Simulation summary

According to binary-encounter-Bethe (BEB) theory on G0W0 levels//ωB97X-D3(BJ), gaseous AsBr (name: arsenic monobromide) (remark: not checked against measurements) has an electron-impact ionization rate coefficient (Maxwellian electrons, kT = 2 eV) of 4.6e-16 m³/s, an electron-impact ionization rate coefficient (Maxwellian electrons, kT = 3 eV) of 3.2e-15 m³/s, an electron-impact ionization rate coefficient (Maxwellian electrons, kT = 5 eV) of 1.8e-14 m³/s and an electron-impact ionization rate coefficient (Maxwellian electrons, kT = 10 eV) of 7.7e-14 m³/s. According to r2SCAN, zinc-doped wurtzite BeO (4.17% of cation sites) (stress-free, single Be46Zn2O48 special quasirandom structure, collective polarization reversal through the hexagonal-BN-like intermediate) has a spontaneous polarization (half the charge switched along c) of 121.9 μC/cm². According to r²SCAN+rVV10//rev-vdW-DF2, adsorbed HCO on Me-amd-precovered (2.5 nm⁻²) Rh(111) (1.57 nm² cell, Me-amd: N,N'-dimethylacetamidinate) (remark: the same calculation in rev-vdW-DF2 missed its lab check on clean surfaces; the slab's lower magnetic state isn't used) has a formation energy (against CH4(g), H2O(g) and H2(g)) of 1.15 eV. According to PBEsol on HSE06 geometries, Sn on Hf's site next to interstitial Cu in monoclinic HfO2 (P21/c) (charge 0, spin 1/2, about C1 symmetry) (remark: this charge is never the stable one) has a net spin on all the Cu atoms of 0.10 electrons, a net spin on all the Hf atoms of 0.08 electrons, a net spin on all the O atoms of 0.52 electrons and a net spin on all the Sn atoms of 0.30 electrons. According to PBEsol on HSE06 geometries, an O vacancy with added N (charge +2; spin moment 1 μB; 0.6 Å into the amorphous HfO2 from the interface; nearest its centre are N at 0.0 Å, O at 1.4 Å and Ga at 2.0 Å) in a stack of amorphous HfO2 on amorphous InGaZn4O7 (remark: atoms' shifts narrowly missed their lab check; one small model of the interface; includes a wider rearrangement of the stack) has an initial-state O 1s binding-energy shift caused by the defect (one atom 1.4 Å from the defect's centre) of 3.16 eV, an initial-state Ga 2p binding-energy shift caused by the defect (one atom 2.0 Å from the defect's centre) of 0.39 eV, an initial-state Hf 4f binding-energy shift caused by the defect (one atom 2.3 Å from the defect's centre) of -0.13 eV, an initial-state O 1s binding-energy shift caused by the defect (one atom 2.8 Å from the defect's centre, the 4th highest in value of 4 sorts there) of -0.21 eV, an initial-state O 1s binding-energy shift caused by the defect (one atom 2.8 Å from the defect's centre, the 3rd highest in value of 4 sorts there) of 0.06 eV and an initial-state O 1s binding-energy shift caused by the defect (one atom 2.8 Å from the defect's centre, the 2nd highest in value of 4 sorts there) of 0.34 eV. According to DD-RSH-CAM, the O_{Se} defect in cubic MgSe8Zn7 (F-43m, no. 216) (ordered-alloy host, Wyckoff position 16e, coordinated by 3 Zn and 1 Mg (mean bond length 2.47 Å)) has a distance from the O atom to its nearest neighbour, Mg (charge 0) of 1.99 Å and a displacement of the O atom from the lattice site (charge 0) of 0.02 Å. At the rev-vdW-DF2 level, the band of the C-H stretch of CH3 bonded to C (the higher in wavenumber of 2 such; one mode per cell) at the reacting site before the step Et* + H* → C2H6 (earlier: C2H6 dissociates at a bond to H) on bare Mo(110) (1.1 nm² cell) shows a mean length of the stretching bonds of 1.100 Å. At the r²SCAN on HSE06 geometries level, the N_{O}–Zr_{La} complex in hexagonal La2O3 (charge +1, spin 1/2, on the O site with 6 La at a mean 2.73 Å, about C1 symmetry, nucleus: O with 4 La at 2.36 to 2.50 Å, 4.87 Å from the atom with the most spin) (remark: this charge is never the stable one; in a test radical the isotropic part was over 25% off the all-electron value) shows an isotropic ¹⁷O hyperfine coupling a of -5.65 MHz and an axial ¹⁷O hyperfine coupling b (A∥ = a + 2b) of -2.54 MHz. According to rev-vdW-DF2, SiH3SiH2SiH2 on Si-terminated Mo3Si(110) with 7.4 Br atoms per nm² preadsorbed (1.35 nm² of surface per periodic cell) (remark: this method missed its lab check on clean surfaces; an adsorbate has partly split) has a change in adsorption energy from the clean surface (positive if weaker) of 2.12 eV. At the G0W0@ωB97X-D3(BJ)//ωB97X-D3(BJ) level, gaseous W(OMe)3 (name: trimethoxotungsten) (remark: not checked against measurements) shows a binding energy of occupied level 7 (counted from the highest, with levels of like energy grouped) of 11.9 eV, a binding energy of occupied level 8 (counted from the highest, with levels of like energy grouped) of 12.2 eV, a binding energy of occupied level 9 (counted from the highest, with levels of like energy grouped) of 14.8 eV, a binding energy of occupied level 10 (counted from the highest, with levels of like energy grouped) of 15.2 eV, a binding energy of occupied level 11 (counted from the highest, with levels of like energy grouped) of 15.5 eV and a binding energy of occupied level 12 (counted from the highest, with levels of like energy grouped) of 15.5 eV. At the LC-ωPBE-D3(BJ)/SMD//B3LYP-D4 with no outer waters level, the reaction of [WO3(C2H4NO2)(OH)]²⁻ with C2H5NO2 in water to give [WO3(C2H4NO2)2]²⁻ and H2O (ligand, in any protonation state: glycinate) (remark: not checked against measurements, and ωB97M-V/SMD's mean absolute error on binding constants is 9.3 log units) shows a log10 of the equilibrium constant at 25 °C of 3.5. At the LAK on r²SCAN geometries level, an O atom (bonded to 1 In, 1 Ga and 2 Zn; 3.04 Å from the defect) at an O vacancy (charge 0; the missing O was bonded to 3 In and 1 Zn; nearest metals In at 1.8 Å, Zn at 2.1 Å, In at 2.3 Å, In at 2.3 Å and Ga at 3.3 Å) in amorphous In-Ga-Zn oxide (In:Ga:Zn = 2:1:1) (remark: such values missed their lab check; a learned potential made the glass) shows a quadrupole coupling C_Q of ¹⁷O of 4.29 MHz. According to r2SCAN, S diffusion along the coincidence interface of Ir(111) with N-terminated WC-type TaN(0001) (surface cell ratio 16:13, misorientation 13.9°, ε1 = 2.7% and ε2 = 2.7% in TaN) (remark: this method missed its lab check; an idealized interface) has an energy of the substitutional S above the most stable state of S there of 0.00 eV, an energy of the pair of substitutional S and a vacancy on Ir sites above the most stable state of S there of 0.61 eV and an energy of the S interstitial or interstitialcy above the most stable state of S there of 0.11 eV. At the r2SCAN level, cubic Pt (Fm-3m, no. 225) (stretched along [111], otherwise unconstrained) (remark: a lower, probably false magnetic state was set aside; past the first instability in r2SCAN) shows a transverse strain (perpendicular to the load and to [1-10], at 5% tensile strain) of -1.7 %, a transverse strain (perpendicular to the load and to [1-10], at 7.5% tensile strain) of -2.3 %, a transverse strain (perpendicular to the load and to [1-10], at 10% tensile strain) of -2.8 %, a transverse strain (perpendicular to the load and to [1-10], at 12.5% tensile strain) of -3.2 %, a transverse strain (perpendicular to the load and to [1-10], at 15% tensile strain) of -3.6 % and a transverse strain (perpendicular to the load and to [1-10], at 17.5% tensile strain) of -3.9 %. According to LAK on r²SCAN geometries, an O atom (bonded to 1 In, 1 Ga and 1 Zn; 3.43 Å from the defect) at an O vacancy (charge +2; the missing O was bonded to 1 In and 2 Ga; nearest metals Ga at 2.4 Å, In at 2.5 Å, Ga at 3.4 Å, In at 3.4 Å and Ga at 3.4 Å) in amorphous 2:3:1 indium-gallium-zinc oxide (remark: such values missed their lab check; a learned potential made the glass; includes a lasting rearrangement of the glass) has a quadrupole coupling C_Q of ¹⁷O of 4.33 MHz. At the HSE06 level, Y on Hf's site next to Y on Zr's site in HfZrO4 (Pc) (polar orthorhombic phase, Hf and Zr in alternate (001) planes, charge -1, spin 1/2, about C1 symmetry, nucleus: Y with 8 O at 2.15 to 2.98 Å, part of the defect, 2.38 Å from the atom with the most spin) (remark: this charge is never the stable one) shows a net spin on the atom (in its Voronoi cell) of -0.002 electrons and a net d spin on the atom (in its PAW sphere) of -0.003 electrons.